DFT results

Calculations on CLYC (CLYC) with PBE yield a ΔHf of -2.18 eV atom⁻¹.
With PBE0, we obtain for cubic NaClO4Ne4 (space group F-43m) a ΔHf of -0.31 eV atom⁻¹.